Calculated properties

Task: estimate the PBE result for TiGe3O8 (P2) (remark: doubtful: it includes the strain energy of another functional's geometry).
Answer: mixing enthalpy with respect to Pbcn GeO2 and Pbcn TiO2 6.997 meV atom⁻¹